compound & case & theory & remark & charge state with the lowest formation energy at every Fermi level in the Si$_{0.75}$Ge$_{0.25}$ gap [e] \\
\hline
an O vacancy with added H and Cl near the interface of SiO2 on Si0.75Ge0.25(001) strained to Si & 0.3 Å into the Si0.75Ge0.25 from interface 1 & HSE06 & one site in one model; shallow levels aren't counted & 0.00 \\
C on Si's site near the interface of pseudomorphic Si0.75Ge0.25 on Si(001) & distance from interface 1 into Si$_{0.75}$Ge$_{0.25}$ = 2.1 Å, 4 bonds to Si & r²SCAN & one site in one model; shallow levels aren't counted & 0.00 \\